Q: What does r2SCAN give for Al3NiTi3Si2 (P-62m)?
A: The plasma frequency is 2.86 eV, the vF,rms is 2.69 ×10⁵ m/s, the electrical resistivity times electron MFP is 18.0 ×10⁻¹⁶ Ω m², the minimum plasma frequency is 2.45 eV, the maximum plasma frequency is 3.05 eV and the product of resistivity and electron mean free path along the most favourable axis is 17.4 ×10⁻¹⁶ Ω m².

Task: estimate the r2SCAN result for Zn5NiTi4 (P4/mmm).
Answer: plasma frequency 4.15 eV, vF,rms 4.25 ×10⁵ m/s, electrical resistivity times electron MFP 12.8 ×10⁻¹⁶ Ω m², minimum plasma frequency 2.94 eV, maximum plasma frequency 4.63 eV and product of resistivity and electron mean free path along the most favourable axis 10.2 ×10⁻¹⁶ Ω m²

Task: estimate the r2SCAN result for Zr3ScC2Te2 (P3m1).
Answer: plasma frequency 2.93 eV, vF,rms 4.14 ×10⁵ m/s, electrical resistivity times electron MFP 24.9 ×10⁻¹⁶ Ω m², minimum plasma frequency 1.78 eV, maximum plasma frequency 3.36 eV and product of resistivity and electron mean free path along the most favourable axis 19.6 ×10⁻¹⁶ Ω m²

Task: estimate the r2SCAN result for Mg2Pt3Ga (R-3m).
Answer: plasma frequency 4.13 eV, vF,rms 6.80 ×10⁵ m/s, electrical resistivity times electron MFP 20.0 ×10⁻¹⁶ Ω m², minimum plasma frequency 3.43 eV, maximum plasma frequency 5.27 eV and product of resistivity and electron mean free path along the most favourable axis 12.7 ×10⁻¹⁶ Ω m²

Q: What does r2SCAN give for SnZnLa (P-6m2)?
A: The plasma frequency is 3.40 eV, the vF,rms is 4.53 ×10⁵ m/s, the electrical resistivity times electron MFP is 20.1 ×10⁻¹⁶ Ω m², the minimum plasma frequency is 2.94 eV, the maximum plasma frequency is 3.60 eV and the product of resistivity and electron mean free path along the most favourable axis is 19.1 ×10⁻¹⁶ Ω m².

Task: estimate the r2SCAN+rVV10 result for Sn2La6Te3Se (C2/m).
Answer: plasma frequency 3.02 eV, vF,rms 5.58 ×10⁵ m/s, electrical resistivity times electron MFP 31.1 ×10⁻¹⁶ Ω m², minimum plasma frequency 2.94 eV, maximum plasma frequency 3.13 eV and product of resistivity and electron mean free path along the most favourable axis 29.7 ×10⁻¹⁶ Ω m²

Task: estimate the r2SCAN result for ThCr2Si2-type Co2SrSi2.
Answer: plasma frequency 3.72 eV, vF,rms 5.29 ×10⁵ m/s, electrical resistivity times electron MFP 19.6 ×10⁻¹⁶ Ω m², minimum plasma frequency 3.37 eV, maximum plasma frequency 4.33 eV and product of resistivity and electron mean free path along the most favourable axis 17.1 ×10⁻¹⁶ Ω m²

Q: What does r2SCAN give for Ga2Cd2PdMgGd3 (Amm2)?
A: The plasma frequency is 3.14 eV, the vF,rms is 4.17 ×10⁵ m/s, the electrical resistivity times electron MFP is 22.9 ×10⁻¹⁶ Ω m², the minimum plasma frequency is 2.66 eV, the maximum plasma frequency is 3.74 eV and the product of resistivity and electron mean free path along the most favourable axis is 15.9 ×10⁻¹⁶ Ω m².